Calculated properties

Crystal; Space group; Theory; Mean density of states in a window of roughly ±0.2 eV centred on EF [states/eV per atom]
Ti2SnAsTe2; P-4m2; LDA; 0.499